Computed values

Crystal; Symmetry; Case; Functional; Remark; Result; experiment
hcp ruthenium; P63/mmc, no. 194; neutral boron interstitial defect, 36-site supercell, all Δμ = 0 relative to the elemental phases; DFT-PBEsol; doubtful; defect formation energy 1.24 eV; -
Nb2Cr2CN; P4mm; W substituting for Nb (next to 4 C and 1 N), 1 in 8; DFT-r2SCAN; -; "a-axis length 3.032 Å; unit cell dimension c 7.312 Å; average distance from the dopant site to its 5 nearest neighbors 2.179 Å; ΔV_atom/V_atom -0.766 %"; -
In4GaAs2Sb3; Cm; -; DFT-PBEsol; -; average volume per atom 30.7 Å^3/atom; -
ScYO3; Cm, no. 8; -; DFT-PBEsol; -; total (electronic + ionic) dielectric constant 36.2; ScYO3 (amorphous): static permittivity 17 (film)
Sc3In2N5 (100) surface; C2/m, no. 12; d_slab = 18.6 Å; rev-vdW-DF2; -; theoretical band gap 0.18 eV; -
ZrTi2SnTe8; P2/m, no. 10; neutral tellurium vacancy defect (next to 2 Ti and 1 Zr), supercell of 24 atoms; PBE+D3(BJ); -; DOS within ~0.4 eV of E_F 0.453 states/eV per atom; -
wurtzite zinc oxide; P63mc, no. 186; phosphorus replacing oxygen, 1 of 18 replaced; DFT-PBEsol; -; "a-axis length 3.260 Å; unit cell dimension c 5.315 Å; average distance from the dopant site to its 4 nearest neighbors 2.239 Å; ΔV_atom/V_atom 3.110 %"; -
AlGaP2; P-4m2, no. 115; -; DFT-r2SCAN; -; highest Γ-point phonon frequency of the simulation cell 437.7 cm⁻¹; -
zinc telluride; -; thin film exposing the (10-10) face, about 11 Å thick, with selenium in place of the outermost tellurium; DFT-HSE06; -; valence band maximum below the vacuum level 5.93 eV; -
NiCu3; Pmmm, no. 47; -; PET-OMat-S (machine-learned potential); -; average volume per atom 11.5 Å^3/atom; -
Ga3Al3As2N4; Cm; -; DFT-PBEsol; -; "density ρ 4.937 g/cm3; average nearest-neighbor distance ⟨d_NN⟩ 2.016 Å; a-axis length 5.878 Å; b lattice parameter 10.32 Å; unit cell dimension c 5.497 Å; conventional unit-cell parameter β 90.27 °"; -
MgZnCl4; C2/m; sheet, 2 layers; HSE06@PBE; -; theoretical direct band gap 6.063 eV; -